| crystal | case | functional | remark | ¹⁷O QCC (C_Q) [MHz] | quadrupolar asymmetry parameter η_Q |
|---|---|---|---|---|---|
| InGaZnO4 in the amorphous phase | O atom (bonded to 2 In and 1 Ga; 2.83 Å from the defect) at an O vacancy holding one H (charge -1; as H on metal; the missing O was bonded to 3 In and 1 Zn; nearest metals Zn at 1.6 Å, In at 1.9 Å, In at 2.4 Å, In at 2.4 Å and Ga at 3.5 Å) | r²SCAN | such values missed their lab check; a learned potential made the glass; metals trap two of the electrons, and in HSE06 such forms are almost never as stable as charge +1 | 5.51 | 0.25 |